Computed values

r²SCAN run on TaSiAs (P4/nmm) finished: formation energy = -0.55 eV per atom
r²SCAN run on Mg₂.₈₃₃Sn₀.₁₆₇N₂ (Ia3̄), random alloy (remark: The cell didn't keep the structure that is given, since the atoms of one kind of site moved 0.27 Å together, so its values are those of a distorted form) finished: formation energy = -0.80 eV per atom
r²SCAN+rVV10 run on HgCdAsBr (Pmma) finished: formation energy = -0.42 eV per atom
r²SCAN run on (Ta₀.₇₅Nb₀.₂₅)₂GaC (P6₃/mmc), random alloy finished: formation energy = -0.59 eV per atom
r²SCAN+U run on Sr3NiRhO6 (R-3c) finished: formation energy = -2.25 eV per atom
r²SCAN+rVV10 run on Mo₀.₂₅₆W₀.₇₄₄S₂ (R3m), random alloy finished: formation energy = -0.94 eV per atom
r²SCAN+rVV10 run on VTeS (P3m1) finished: formation energy = -0.76 eV per atom
r²SCAN run on Au₀.₄₉₂Pt₀.₅₀₈ (Fm3̄m), random alloy finished: formation energy = 0.05 eV per atom